DFT results

## TiN(111), with a full layer of NH in the places of the next N versus amorphous HfO2 with 6.7 OH per nm², initial uptake of tetrakis(dimethylamido)hafnium after the inhibitor butanethiol (100 Pa; a full layer wherever it stays), partial pressure of the precursor: 10 Pa
transition-state theory on optB88-vdW//r2SCAN+rVV10 (no better than guessing on published processes) results
remark: r2SCAN+rVV10 missed its lab check on sticking probabilities; first steps on ideal surfaces, not a film's selectivity; one patch of a glass that a learned potential made; the limits are for a further step that takes 1 s or no time; this approach missed its lab check on selectivity; uptake on HfO2 may be too low
lower limit of log10 of the uptake rate on NH-covered TiN over that on HfO2 (150 °C): -6.5
lower limit of log10 of the uptake rate on NH-covered TiN over that on HfO2 (250 °C): -6.9
lower limit of log10 of the uptake rate on NH-covered TiN over that on HfO2 (350 °C): -7.2
upper limit of log10 of the uptake rate on NH-covered TiN over that on HfO2 (150 °C): -3.1
upper limit of log10 of the uptake rate on NH-covered TiN over that on HfO2 (250 °C): -2.1
upper limit of log10 of the uptake rate on NH-covered TiN over that on HfO2 (350 °C): -1.3